Calculated properties

## V₂CN in #194
r²SCAN results
ΔEf: -0.86 eV/atom

## BaCdOS in P63mc
r²SCAN results
ΔEf: -1.90 eV/atom

## Eu2Zn2S3F2 in I-4m2
PBE results
ΔEf: -2.06 eV/atom

## Gd2FeIr3 in R-3m
PBE results
ΔEf: -0.68 eV/atom

## NaFeOSe in Pna21
r²SCAN results
ΔEf: -1.31 eV/atom

## Li₃EuCu₅ in #155
r²SCAN results
ΔEf: -0.03 eV/atom

## PbLuAgF₆ in #147
PBE0 results
ΔEf: -2.94 eV/atom

## NaAlTiO₄ in #11, treated as non-magnetic
r²SCAN results
ΔEf: -3.00 eV/atom